DFT results

Within PBEsol+D3(BJ), MgCdSn2Bi4 [I-4] is found to have an average DOS within approximately ±0.2 eV of the Fermi level of 0.057 states/eV per atom.
Ni4Ti2ZrHfGe4 [No. 6] was studied in vdW-DF3-opt2, where its mean atomic volume equals 15.7 Å^3/atom.
Within rigid-ion Morse (force field), Sn2GeSiO8 [No. 12] is found to have a bulk modulus B of 253 GPa.
Cd2Mg5Se7 [R3m] was studied in optB86b-vdW (remark: doubtful: it includes the strain energy of another functional's geometry), where its formation energy per atom equals -1.07 eV atom⁻¹.
Within MACE-MPA-0 (machine-learned potential), Si4GeSn3 [No. 25] ((010) plane strained biaxially by +1.6%) (remark: without LO-TO splitting) is found to have a highest optical phonon frequency at Γ of 377 1/cm.
Within mBEEF, ZnSn2 [Fm-3m] is found to have a mean atomic volume of 24.7 Å^3/atom.
RhNb [No. 10] was studied in optB88-vdW, where its average DOS within approximately ±0.4 eV of the Fermi level equals 0.981 states/eV per atom.
Within MACE-MPA-0 (machine-learned potential), Mo3Ta [No. 71] (shear strain of +4.5% between the [010] and [001] directions) is found to have a min. optical phonon freq. at Γ (imag. as negative) of 154.5 1/cm.
Within r²SCAN, AuRb4I3 [No. 65] (at 4 GPa) is found to have a unit cell dimension a of 9.581 Å, a lattice constant b of 13.61 Å, a lattice parameter c of 4.831 Å, a D_calc of 4.850 g/cm^3, a ⟨d_NN⟩ of 3.357 Å and a shortest Au–neighbor distance in the first coordination shell of 3.309 Å.
Within DD-r²SCANH, Cd3ZnSe4 [P-43m] (at 10 GPa) is found to have a calculated VBM–CBM gap of 2.43 eV.
Within LDA, SnPb4Se2Te3 [No. 160] (remark: doubtful: the gap is so narrow that the bands may be inverted) is found to have a hole effective mass (harmonic mean over directions) of 0.104 m0.
InB3N2As2 [No. 38] was studied in PBEsol, where its mean atomic volume equals 14.8 Å^3/atom.
KCu4S3 [P4/mmm] was studied in optB88-vdW (remark: doubtful: the average over energy may be far from the value at the Fermi level itself, and can even change the other way), where its average DOS within approximately ±0.2 eV of the Fermi level equals 0.506 states/eV per atom.
Within HSE06, Ca2FeWO6 [Fm-3m] (remark: doubtful) is found to have a calculated direct band gap of 2.923 eV.
MgBi2HfO6 [R3] (+1.5% shear strain between [11-20] and [0001]) was studied in HSE06+BSE, where its refractive index at 589 nm including excitonic effects equals 2.485.
Within r²SCAN, Sc2Si [No. 189] (remark: doubtful) is found to have a 300 K lattice-scattering resistivity in the basal plane of 116.8 μΩ·cm, an e-ph resistivity at 300 K (I ∥ c) of 125.6 μΩ·cm, a dimensionless electron–phonon coupling λ_el-ph of 0.429 and a 300 K electron mean free path of 1.934 nm.